Simulation summary

Q: What does PBEsol give for the (100) surface plane of monoclinic scandium palladium germanide (Sc<sub>2</sub>Pd<sub>2</sub>Ge) in C2/c (film thickness 8.5 Å)?
A: The density of states within about 0.2 eV of the Fermi level is 0.675 states/eV per atom.

Task: estimate the PBEsol result for the (110) surface of ScTa4Fe5 in P4/mmm (6.4 Å film).
Answer: density of states within about 0.2 eV of the Fermi level 0.942 states/eV per atom and largest spin moment on one atom 0.000 μB